First-principles data

HfTaSi2C4 in P3m1 by r2SCAN → electronic DOS in a window of about ±0.2 eV centered on the Fermi energy 0.362 states/eV per atom
ZrMo2O8 (zirconium molybdate) in C2/m, shear strain of +2.25% between the [100] and [010] directions by r2SCAN+D3(BJ) → calculated energy gap 3.38 eV
FeB2 (iron diboride) in R-3m by r2SCAN → min. optical phonon freq. at Γ (imag. as negative) 245.9 cm⁻¹
MgTiZr2C in P4/mmm by PET-OMAD-S (machine-learned potential) → G_Hill 76.65 GPa, Hill Young's modulus E_H 189.0 GPa, C11 249.2 GPa, C12 52.30 GPa, C13 52.06 GPa, C33 249.1 GPa
Mg4ZnS4Te in I-4 by PBEsol → min. optical phonon freq. at Γ (imag. as negative) 84.32 cm⁻¹
Hf3TiC2N2 in Pmm2 by HSE06 (remark: doubtful: it includes the strain energy of another functional's geometry) → E_form -1.46 eV atom⁻¹
KLaTi2O6 in C2/m by r2SCAN+D3(BJ)-ATM (remark: without LO-TO splitting) → highest phonon wavenumber at q = 0 (without LO–TO splitting) 838 cm⁻¹
MgCd2Zn3O6 in R3 by PBEsol → min. optical phonon freq. at Γ (imag. as negative) 61.36 cm⁻¹
Hf3V2CN4 in P3m1 by PET-OMat-S (machine-learned potential) → E_form -1.04 eV atom⁻¹
RaNiBr6 in R-3m by PBEsol → volume per atom 28.0 Å³/atom
Al3P2As in P3m1 by PET-OMat-S (machine-learned potential) → min. optical phonon freq. at Γ (imag. as negative) 74.93 cm⁻¹
TiAg5 in P-62m by HSE06 → calculated energy gap 0.00 eV
YRhPdZn in F-43m by HSE06 → electronic DOS in a window of about ±0.2 eV centered on the Fermi energy 0.422 states/eV per atom, Fermi-surface average of v_F 5.038 10⁵ m/s
VRuPtAu in Pmmm, -3% biaxial strain in the (100) plane by r2SCAN (remark: doubtful) → largest V–ligand distance in the first coordination shell 2.783 Å, strain along the (100) plane normal 3.460 %
Fr2SbIBr4 in I4mm by r2SCAN → E_form -1.44 eV atom⁻¹
SrCa3Te2S2 in Cmmm by PBEsol → average electronic part of the relative permittivity 5.974, static refractive index n(0) averaged over directions 2.444